Computed values

Calculations on the reaction O-[C5H15N2Si]* + MoCl5 → O-MoCl4* + [C5H15N2Si]Cl at a full inhibitor layer of tris(dimethylamino)(methyl)silane (bound by SiMe(NMe2)3 + H* → SiC5H15N2* + C2H7N; 1.4 per nm²), less one molecule per cell, on a-SiO$_2$ with a surface OH coverage of 4.1 per nm² (1.45 nm² slab cell, gas phase at 10 Pa) with transition-state theory on HSE06-D3(BJ)//r2SCAN+rVV10 (remark: not checked against measurements; one patch of a glass that a learned potential made; the slab has a lower form; with estimated vibrations) yield a lg(k/s⁻¹) for the reaction starting from the adsorbed state, 400 °C of -11.1.